Computed values

formula & space group & theory & remark & mixing energy relative to LiAgS and LiAuS in the Cmme structure [meV/atom] \\
\hline
Li$_{4}$Ag$_{3}$AuS$_{4}$ & C2/m & rev-vdW-DF2 & doubtful: it includes the strain energy of another functional's geometry & -4.522 \\
Li$_{2}$AgAuS$_{2}$ & C2/m & SevenNet-0+D3(BJ) (machine-learned potential) & - & -15.81 \\